DFT results

[DFT-r2SCAN] HoCoSn (Pnma, No. 62): sizes of spin moments without 4f moments (with spin-orbit coupling, Co) = 1.60 μB
[DFT-r2SCAN] Sr2YNbO6 (strontium yttrium niobate) (C2/m, No. 12): energy above hull = 8 meV/atom, cohesive energy = 6.50 eV/atom, density = 5.32 g/cm³
[r²SCAN+rVV10] C18H48GeSi4 (R3, No. 146): formation energy = -0.19 eV/atom
[DFT-r2SCAN] BaCaP4O12 (P2_1/c, No. 14): gap slope with pressure = 87.3 meV/GPa, calculated gap slope with log volume = -3.65 eV, calculated least direct gap slope with log volume = -4.08 eV, hydrostatic bulk modulus = 41.8 GPa
[DFT-r2SCAN] Cu8Ge (I4/mmm, No. 139): field gradient Vzz (Ge) = -0.64 ×10²¹ V/m², field gradient's asymmetry (Ge) = 0.00, quadrupole coupling size (Ge) = 3.02 MHz, highest NQR line (Ge) = 0.503 MHz
[DFT-HSE06] MnP2O7 (P-1, No. 2): calculated least direct gap = 3.25 eV
[r²SCAN+rVV10] Ca4NTe2 (I4/mmm, No. 139): resistivity times mean free path along worst axis = 90.9 ×10⁻¹⁶ Ω m²
[DFT-r2SCAN] PdSnAs (P21/c): electrons per atom (filled shells, Pd 4d) = 9.2, band centre from the Fermi level (filled shells, Pd 4d) = -3.96 eV, electrons per atom (filled shells, Sn 5s) = 1.5, band centre from the Fermi level (filled shells, Sn 5s) = -7.15 eV, electrons per atom (filled shells, Sn 5p) = 2.3, band centre from the Fermi level (filled shells, Sn 5p) = -3.24 eV
[DFT-r2SCAN] CsK3Au2H6 (P-3m1): mean Bader basin volume (Cs) = 42.2 Å³, mean Bader basin volume (K) = 23.2 Å³, mean Bader basin volume (Au) = 39.5 Å³, mean Bader basin volume (H) = 11.9 Å³
[DFT-r2SCAN] SrIn4 (Cmcm, No. 63): reflectance (450 nm) = 75 %, reflectance (550 nm) = 74 %, reflectance (633 nm) = 76 %, reflectance (650 nm) = 77 %
[DFT-r2SCAN] PbPd2O4 (I4_1/a, No. 88): interband ε2 (0.5 eV) = 2.9, interband ε2 (0.75 eV) = 1.9, interband ε2 (1 eV) = 3.6, interband ε2 (1.25 eV) = 4.1, interband ε2 (1.5 eV) = 11, interband ε2 (2 eV) = 13
[r²SCAN+rVV10] Ca2ZnSb2 (P2_1/c, No. 14): mean electron effective mass = 0.54 m_e
[DFT-r2SCAN] Ti6Mn5Si (Pmmn, No. 59): formation energy = -0.22 eV/atom
[r²SCAN+U] MgMnIrO6 (P-31c, No. 163): sizes of spin moments (with spin-orbit coupling, Mn) = 2.63 μB, sizes of spin moments (with spin-orbit coupling, Ir) = 0.71 μB, sizes of spin moments (with spin-orbit coupling, O) = 0.14 μB
[r²SCAN+rVV10] Na3Bi2Cl9 (P321, No. 150): electron mass (in the ab plane) = 5.8 m_e, electron mass (along c) = 1.1 m_e
[DFT-r2SCAN] LaYGa2Al2 (P-3m1): permittivity at 633 nm (ε1) = 5.7, permittivity at 633 nm (ε2) = 11